DFT results

compound	symmetry	method	result
hexagonal Ga₂Hf₆Os	P6̄2m	r²SCAN	ΔEf -0.42 eV atom⁻¹
TiNiP	Pnma	r²SCAN	ΔEf -1.13 eV atom⁻¹
triclinic C₄Ca₂N₄Ru	P1̄	r²SCAN	crystal density 2.63 g/cc; E_hull (compound itself excluded from the hull) 289 meV/atom; energy of cohesion 5.92 eV atom⁻¹; DOS(EF) 0.06 per eV per atom
hexagonal Fr₂Se₂	P6̄2m	r2SCAN+rVV10	ΔEf -1.07 eV atom⁻¹
cubic BiCs₂F₆Tl	Fm3̄m	a fit to the RPA's screening (on r2SCAN's bands)	inverse screening length μ 1.23 Å⁻¹
tetragonal AgCsI₂	I4̄2d	r2SCAN+rVV10	magnetization M 0.00 μB/atom
monoclinic Cd₂Na₃O₆Os	C2/m	r²SCAN	largest atomic magnetic moment 1.42 μ_B; magnetization 0.00 T; magnetic energy difference ΔE = E_other − EFM (lowest-energy other order) -51 meV per magnetic atom
tetragonal GaGd₂Ge₂	P4/mbm	r²SCAN	magnetization M 0.00 μB/atom